DFT results

PBEsol at r2SCAN's lattice run on wurtzite AlN [P63mc], interstitial H next to interstitial H, charge 0, C3v symmetry finished: length of the defect's H-H bond = 0.765 angstrom
HSE06 at r2SCAN's lattice run on low quartz (silica), (H_i + H_i) complex, charge state 0, C2 symmetry finished: length of the defect's H-H bond = 0.735 angstrom
r2SCAN run on beta-silicon nitride, (H_i + H_i) complex, 0 charge state, C_3h configuration finished: length of the defect's H-H bond = 0.734 angstrom, total spin magnetic moment = 0 μ_B
RPBE at r2SCAN's lattice run on ferroelectric orthorhombic hafnium oxide, (H_i + H_i) complex, charge state 0, C1 symmetry finished: length of the defect's H-H bond = 0.749 angstrom
HSE06 at r2SCAN's lattice run on zinc-blende GaAs [F-43m], interstitial H next to interstitial H, charge 0, Cs but nearly D2d symmetry finished: length of the defect's H-H bond from a single-k-point calculation in a supercell of 64 sites = 0.754 angstrom
r2SCAN run on m-zirconia, (H_i + H_i) complex, charge state 0, C1 symmetry finished: length of the defect's H-H bond = 0.743 angstrom, total spin magnetic moment = 0 μ_B
RPBE at r2SCAN's lattice run on HfSiO4 [I41/amd], interstitial H next to interstitial H, charge 0, C2 symmetry finished: length of the defect's H-H bond = 0.736 angstrom
RPBE at r2SCAN's lattice run on α-Al2O3 [R-3c], interstitial H next to interstitial H, charge 0, Ci symmetry finished: length of the defect's H-H bond = 0.720 angstrom